DFT results

WC-type molybdenum mononitride [P-6m2], (11-20) surface plane, 7.1 Å film
functional: DFT (PBE)
remark: doubtful: it includes the strain energy of another functional's geometry
surface energy: 1.90 J/m2

MnGe [P213], (001) surface, 4.8 Å film
functional: DFT (PBEsol)
remark: doubtful: it includes the strain energy of another functional's geometry
surface energy: 1.59 J/m2